DFT results

Task: estimate the r²SCAN result for Ti3O5 in C2/m (no spin).
Answer: formation energy per atom -3.23 eV atom⁻¹
When Ti3O5 (monoclinic, C2/m) is measured, the formation enthalpy is -2461 kJ/mol (298 K).

Q: What does r²SCAN give for ScFe<sub>3</sub>Si<sub>2</sub> in Pmmn, No. 59?
A: The total magnetic moment per atom is 0.87 Bohr magnetons per atom.

Q: What does r2SCANh give for Ca<sub>7</sub>Cu<sub>16</sub>MgS<sub>16</sub> in P-3m1, No. 164?
A: The mass density is 4.49 g cm⁻³ and the energy above the convex hull of competing phases is 10 meV per atom.

Q: What does r2SCAN+rVV10 give for the neutral v<sub>Te</sub> defect in ordered Mg<sub>0.2</sub>Cd<sub>0.8</sub>Te in I-4, No. 82 (Te-rich)?
A: The formation energy is 2.80 eV.

Task: estimate the r2SCAN+U result for brownmillerite Ca<sub>2</sub>FeAlO<sub>5</sub>.
Answer: mass density 3.73 g cm⁻³ and energy above the convex hull of competing phases -1 meV per atom
As measured, it has a density of 3.77 g/cm³.

Q: What does r²SCAN give for Sc<sub>8</sub>ZrN<sub>6</sub> in R-3, No. 148?
A: The rigidity modulus is 78 GPa and the Young's modulus is 197 GPa.

Task: estimate the r²SCAN result for the (001) facet of Ti<sub>3</sub>Si in P4<sub>2</sub>/n, No. 86.
Answer: surface formation energy 2.10 J/m^2

Q: What does HSE give for CsAlO<sub>2</sub> in Fd-3m, No. 227?
A: The calculated band gap E<sub>g</sub> is 6.22 eV.